Computed values

Crystal	Space group	Case	Theory	Remark	Result
TiSiO4	F-43m, No. 216	H interstitial defect (H(i))	DFT (r2SCAN)	-	H binding energy (one added atom) -1.60 eV; relaxation volume of one H interstitial -39.5 Å^3; change in total magnetic moment of the cell on adding one H atom 1 μB
ZnMnB4C16N16	P-3m1	-	hybrid DFT (HSE06)	-	calculated bandgap energy 4.57 eV
Ba2PrRuO6	C2/m	(100) surface	r²SCAN+rVV10	from the mean of two faces 1.0 eV apart; about 1.5 eV more on a face of like energy; 4f levels left out	electron affinity (semilocal DFT) 2.90 eV; ionisation potential from a semi-local functional 3.98 eV
Cd4BeTe5	I-4	Bi on Te's site	the study of a defect (r²SCAN+rVV10, against HSE06's band edges, with one trapped carrier's self-interaction removed)	-	defect formation enthalpy at mid-gap EF under the growth conditions most favourable to the defect 0.97 eV; formation energy of the defect on its preferred site (Fermi level at midgap, most favourable chemical potentials) 0.97 eV
Cr3Ir5	Amm2, No. 38	-	DFT (r2SCAN)	-	density 16.96 g/cc; energy relative to competing phases 7 meV atom⁻¹; cohesive energy (E_coh) 6.00 eV atom⁻¹; density of states at the Fermi level 0.61 per eV per atom
ordered HgSe0.75S0.25	P3221, No. 154	neutral Hg vacancy (V(Hg)), Hg-rich chemical potentials	r²SCAN+rVV10	-	ΔEf 2.16 eV
ScTi8Nb8Sb7O48	P1	-	r²SCANh	-	calculated band gap with SOC 3.32 eV; density 5.29 g/cc; energy relative to competing phases 28 meV atom⁻¹
Hf2ZrSb	Cmcm, No. 63	-	DFT (r2SCAN)	-	density 10.50 g/cc; energy relative to competing phases 8 meV atom⁻¹; cohesive energy (E_coh) 5.73 eV atom⁻¹; density of states at the Fermi level 0.78 per eV per atom
TaPd8	I4/mmm, No. 139	-	OFR2	-	heat of formation -0.34 eV atom⁻¹
TlAgZn2S4	I-42m, No. 121	-	DFT (r2SCAN)	-	ionisation energy of a hydrogen-like donor 13.9 meV; hydrogenic donor radius 43.9 Å; static dielectric constant for point-charge screening 11.7
L12 NbZn3	-	-	DFT (r2SCAN)	-	bulk modulus K 137 GPa
BaCaSb3	Pnna	(301) surface	r²SCAN+rVV10	-	electron work function 3.60 eV
ordered Mg0.5Zn0.5Se	I-42d, No. 122	-	the study of doping limits (r²SCAN, against HSE06's band edges)	-	p-type doping limit above the VBM -0.01 eV; n-type pinning energy below the CBM -0.07 eV; larger of the n-type and p-type doping limits -0.01 eV
HgAl2Te4	I-4, No. 82	-	HSE06 with spin-orbit coupling where it matters, at 300 K	-	hole density-of-states effective mass (HSE06) 0.39 m0
SrSc4Pd5	P4/mmm, No. 123	(001) face	DFT (r2SCAN)	on (001), nearest to Pd and Sr	energy barrier for dissociating gaseous H2 on the surface (r²SCAN) 0.115 eV; r2SCAN transition-state energy for H2 dissociation 0.12 eV
La2Pd2O7	Fd-3m	-	DFT (r2SCAN)	-	bulk modulus K 178 GPa